DFT results

r2SCAN+D3(BJ)-ATM predicts that AlCu<sub>2</sub>GaTe<sub>4</sub> (I-42m) has a volume per atom of 27.0 A^3/atom.